Calculated properties

Zr4ZnAl (I422) | r²SCAN | bulk modulus: 104 GPa
BeSnAsP (No. 9) | r²SCAN | bulk modulus: 73 GPa